| Formula | Symmetry | Case | Method | Remark | Result |
|---|---|---|---|---|---|
| indium gallium oxide (amorphous, 1 In per 2 Ga) | - | O atom (bonded to 3 Ga; 2.95 Å from the defect) at an O vacancy holding one H (charge +1; as H on metal; the missing O was bonded to 2 In and 2 Ga; nearest metals Ga at 1.9 Å, In at 2.1 Å, In at 2.3 Å, Ga at 2.5 Å and Ga at 3.7 Å) | HSE06 on r²SCAN geometries | such values missed their lab check; a learned potential made the glass; the structure isn't a minimum in HSE06 | quadrupole coupling C_Q of ¹⁷O 4.57 MHz |
| ferroelectric orthorhombic hafnium dioxide | - | V_O–Mg_Hf center, charge +1, spin 1/2, on the O site with 3 Hf at a mean 2.10 Å, about C1 symmetry, nucleus: Hf with 7 O at 2.04 to 2.24 Å, 2.24 Å from the atom with the most spin | HSE06 | this charge is never the stable one; the electron may be partly the host's own | net spin on the atom (in its Voronoi cell) -0.011 electrons; net p spin on the atom (in its PAW sphere) -0.001 electrons; net d spin on the atom (in its PAW sphere) -0.011 electrons |
| excess Ir atom in non-crystalline Al2SiO5 | - | mean over cells' lowest sites | r²SCAN+rVV10 on r²SCAN geometries | not checked against measurements; a learned potential made the glass | transition level above valence band (+3/+2) 0.70 eV; transition level above valence band (+2/+1) 1.07 eV; transition level above valence band (+1/0) 2.17 eV; transition level above valence band (0/-1) 2.87 eV |
| near-surface outward diffusion of atomic H in the Al-terminated RuAl(100) slab | - | the most weakly bound atom of an adsorbed layer of 9.8 H atoms/nm² (7 per cell), with the others left on the surface, from its most stable site 2.15 to 4.3 Å deep to that up to 2.15 Å deep | rev-vdW-DF2 | not checked against measurements; not the effective barrier, as the route passes a lower minimum that would trap the atom | energy of the saddle point relative to the starting site (without zero-point energy) 0.29 eV |
| bare W(110) | - | surface W atom (bonded to 10 W, and to C of the adsorbate; level with the adsorbate-free surface's top heavy atom) beside intact adsorbed Ru(EtCp)2, coverage 0.88 per nm² | r²SCAN+rVV10 | partly dissociated, with a bond stretched by over 18% | shortest bond length W-W 2.68 Å; longest bond length W-W 3.17 Å; bond length W-C (to the adsorbate) 2.39 Å |
| Pt on Si's site near the interface of SiO2 on Si0.75Ge0.25(001) strained to Si | - | 3.4 Å into the Si0.75Ge0.25 from interface 1 | r²SCAN | one site in one model | transition level above valence band of Si0.75Ge0.25 (0/-1) 0.38 eV |
| clean GaN(11-20) slab | - | reaction Si2H6(g) → SiH3* + SiH3* (dissociative adsorption; SiH3 goes to the N atom and SiH3 to the Ga atom) at two bonded surface atoms (bare Ga and bare N), 1.14 nm² cell | rev-vdW-DF2//r²SCAN+rVV10 | not checked against measurements | reaction energy (from the separated reactants to the product) -2.12 eV |
| surface-hydroxylated m-ZrO2(-111) (4.5 OH_br/nm²) | - | C atom (bonded to H and 2 C, and to Zr of the surface) of intact adsorbed MgCp2, coverage 0.75 per nm² | HSE06 ΔSCF on r²SCAN+rVV10 geometries | not checked against measurements; partly dissociated, with a bond stretched by over 18%; a bond of the surface opens | core-level C 1s binding-energy shift (relative to C bonded to H, 2 C and Mg in gaseous MgCp2) -1.97 eV |
| product complex of the gas-phase protolysis Ti(N(CH3)2)4 + (CH3)3CNH2 → Ti((CH3)3CNH)(N(CH3)2)3 + HN(CH3)2 | - | singlet | ωB97X-D3(BJ) | - | H-N distance (bond that the reaction forms) 1.01 Å; H-N Mayer bond order (bond that the reaction forms) 0.94 |
| In–O scission in In2O3 by NH2OH(aq) (attacking atom: O, cluster model: In(OH)2(H2O)-OIn(OH)2(H2O)) | - | 3 further explicit waters, etchant at 1 mol/L, a path on which the metal first binds the new group | LC-ωPBE-D3(BJ)/SMD//B3LYP-D4 | this method missed its lab check; the metal has fewer neighbors than in many solids, so may react far more easily than its film; the metal may hold too few waters; ωB97M-V's barriers on metals are below measured ones; forms with a further bridge, which can be much lower, were left out | Gibbs energy barrier at 25 °C (largest rise from the reactants or any minimum reached first) 49.7 kJ/mol |
| wurtzite ZnO | P63mc | Pt on Zn's site, neutral, 2 unpaired electrons, Pt relaxed off the site, 1e20 defects/cm³, averaged over directions | HSE06 (partly with r²SCAN force constants) + T-matrix and Boltzmann transport | the same calculation in r2SCAN missed its lab check; leaves out scattering by the defect's spin or reorientation | lattice thermal conductivity at 300 K (free paths limited by boundaries to 20 nm) 8.85 W/(m K); lattice thermal conductivity at 300 K (free paths limited by boundaries to 100 nm) 14.5 W/(m K); lattice thermal conductivity at 300 K (free paths limited by boundaries to 1000 nm) 19.2 W/(m K) |
| aqueous-phase reaction between HOCl and GeH2(SiH3)2 forming HCl and GeH(OH)(SiH3)2 | - | undissociated molecules at 1 mol/L in pure water, no explicit solvent | r²SCAN-D4/SMD//B3LYP-D4 | checked against only a few measurements | Gibbs energy of reaction at 25 °C -261.0 kJ/mol |
| pristine In0.5Ga0.5As(110) | - | C atom (bonded to 3 H and C; one of 2 alike) of intact adsorbed acetylacetone (enol), coverage 0.69 per nm² | r²SCAN ΔSCF on r²SCAN+rVV10 geometries | not checked against measurements; the alloy is an ordered stand-in | initial-state part of the C 1s shift (relative to C bonded to 3 H and C in gaseous Hacac, a mean over 2 such atoms) 0.99 eV |
| indium zinc oxide (amorphous, 1 In per 2 Zn) | - | metal with a share of the trapped electrons at interstitial H (charge -1; with two electrons trapped on metals) | LAK ΔSCF on r²SCAN geometries | not checked against measurements; a learned potential made the glass; most sites may ionize in a larger cell; most sites include a lasting rearrangement of the glass; most sites are probably less stable than at charge +1 | scatter (1σ) of the core-level In 3d binding-energy shift (over 32 sites where that is In) 0.27 eV; scatter (1σ) of the core-level Zn 2p binding-energy shift (over 16 sites where that is Zn) 0.35 eV |
| otherwise bare Ge0.875Sn0.125(001)-2×1 surface, biaxially strained by −1.9% to match the in-plane lattice of Ge | - | reaction Cl* + H* → HCl(g) (recombinative desorption) at neighbouring atoms of two dimers in one row (Ge-Cl and Ge-H), 2.56 nm² cell | transition-state theory on rev-vdW-DF2//r²SCAN+rVV10 | r2SCAN+rVV10 missed its lab check on barriers; a state with two lone dangling bonds may have a lower, spin-polarized form; one random arrangement of the alloy; the products lie above the transition state; the saddle may be that of another motion | log10 of the rate constant of crossing the barrier in s⁻¹ (300 °C) 3.5; log10 of the rate constant of crossing the barrier in s⁻¹ (400 °C) 5.1; log10 of the rate constant of crossing the barrier in s⁻¹ (500 °C) 6.3 |
| cubic PtAl2 (platinum dialuminide) | Fm-3m, cubic | fluorite-type structure, in compression along [110], other stresses relaxed | r²SCAN | past the first instability in r2SCAN | shortest Al-Al distance (among the unstrained crystal's neighbours, at the highest stress) 2.88 Å; longest Al-Al distance (among the unstrained crystal's neighbours, at the highest stress) 3.28 Å; shortest Pt-Al distance (among the unstrained crystal's neighbours, at the highest stress) 2.54 Å; longest Pt-Al distance (among the unstrained crystal's neighbours, at the highest stress) 2.56 Å |
| gallium zinc oxide (amorphous, 1 Ga per 2 Zn) | - | Zn atom (bonded to 4 O; 3.54 Å from the defect) at interstitial H (charge -1; as a hydroxyl; nearest metals Zn at 2.3 Å, Zn at 2.4 Å, Zn at 2.6 Å, Zn at 2.7 Å and Ga at 3.0 Å) | HSE06 on r²SCAN geometries | such values missed their lab check; a learned potential made the glass; metals trap two of the electrons, and in HSE06 such forms are almost never as stable as charge +1; includes a lasting rearrangement of the glass | quadrupole coupling C_Q of ⁶⁷Zn 23.5 MHz |
| Si(110), with one H on each top Si atom, then modified (added HCl: 1.6 per nm²) | - | recoil ejection of H from the surface, kick along the outward normal to the H atom, which has 1 H-Si bond to the surface and lies 1.12 Å below the highest atom, 1.25 nm² cell at 0 K, one trajectory after a recoil of 4.086 eV | r²SCAN molecular dynamics | - | gain in potential energy (at 1.95 fs) 0.31 eV; gain in potential energy (at 4.07 fs) 1.33 eV; gain in potential energy (at 6.24 fs) 2.44 eV; gain in potential energy (at 10.89 fs) 3.40 eV; gain in potential energy (at 17.52 fs) 3.67 eV; gain in potential energy (at 27.1 fs) 3.79 eV |
| amorphous indium gallium zinc oxide with an atomic ratio of In:Ga:Zn = 3:2:1 | - | O atom (bonded to 1 In, 2 Ga and 1 Zn; 3.54 Å from the defect) at interstitial H (charge -1; as a hydroxyl; nearest metals Ga at 2.3 Å, Ga at 2.5 Å, In at 2.6 Å, In at 3.1 Å and In at 3.2 Å) | r²SCAN | such values missed their lab check; a learned potential made the glass; metals trap two of the electrons, and in HSE06 such forms are almost never as stable as charge +1; includes a lasting rearrangement of the glass | quadrupole coupling C_Q of ¹⁷O 2.78 MHz; field-gradient asymmetry η 0.06 |
| elementary step MoOBr* → MoBr* + O* on the Si-terminated (110) surface of Mo3Si at a preadsorbed Si coverage of 17.7 nm⁻² | - | 1.35 nm² cell | RPBE//rev-vdW-DF2 | the saddle has no imaginary mode on a rigid slab; the search may have missed a lower arrangement of the layer | energy of the transition state less that on the clean surface, both relative to the gas -0.40 eV |
| one NO molecule on free-standing monolayer h-BN with a ten-atom hole (two fused rings) whose 8 rim atoms each carry one H | - | the relaxed defect's two sides differ, and one is called the upper, at the transition state for passing through | r²SCAN+rVV10 | within the noise | harmonic wavenumber of the guest with the sheet held still (4th highest mode) 90 cm-1; harmonic wavenumber of the guest with the sheet held still (5th highest mode) 50 cm-1; imaginary wavenumber along the path with the sheet held still 72 cm-1 |
| zincblende GeSi | - | Sb_Si–B_Si center, an ordered alloy, charge 0, Cs symmetry, local vibrational mode: the highest of 3 | r²SCAN | - | harmonic wavenumber 562 cm-1; harmonic wavenumber (64-site cell, one k-point) 562 cm-1; harmonic wavenumber (¹⁰B in place of ¹¹B at the defect's B) 587 cm-1 |
| bare rutile GeO2(110) | - | reaction Ge* + WF6(g) → [1 W in Ge's place, with 2 F adsorbed]* + GeF4(g) at a top Ge atom (originally bonded to 5 O), 1.43 nm² cell | HSE06-D3(BJ)//r²SCAN+rVV10 | not checked against measurements; sensitive to the slab's thickness | reaction energy of the conversion -0.96 eV |
| anatase titanium(IV) oxide | I41/amd, tetragonal | Ni_Ti defect, net spin 2 μB at charge +2 and 1 μB at charge +1 | r²SCAN | the same atoms are lower as another defect; one charge would lose its carrier to a band; the host also self-traps holes; from an extrapolated curve; such barriers missed their lab check, and real ones can be far lower | classical capture barrier from the configuration-coordinate curves (hole capture at charge +1) 0.22 eV; Marcus capture barrier (hole capture at charge +1) 0.20 eV |